Computed values

## Ga2Mo3O12 (#60)
NEVPT2 results
energy of Cr³⁺'s ⁴T2 band: 2.00 eV
energy of Cr³⁺'s ⁴T1(F) band: 3.02 eV